Computed values

Task: estimate the DFT (PBEsol) result for a substitutional bromine impurity at the chlorine site in cubic magnesium indium chloride (MgInCl3) (space group Pm-3m, No. 221) (1 in 24) (remark: doubtful: the cell's symmetry or starting geometry may have kept it from a lower structure).
Answer: substitution energy 0.5 eV

Q: What does DFT (PBEsol) give for a (110) slab of tetragonal TaPt intermetallic (space group P4/mmm, No. 123) (9.9 Å film)?
A: The N(E) within ~0.2 eV of EF is 0.785 states/eV per atom.

Q: What does PET-OMat-S (machine-learned potential) give for a neutral indium vacancy defect in rhombohedral ordered Sc0.4In0.4Ga0.2N (space group R-3m, No. 166) (30-atom cell, from the pure elements)?
A: The E_f is 3.8 eV.

Task: estimate the HSE06 hybrid DFT result for orthorhombic gadolinium yttrium copper oxide (Gd3YCu2O8) (space group Amm2, No. 38) (remark: doubtful).
Answer: total magnetic moment per atom 1.5 μB per atom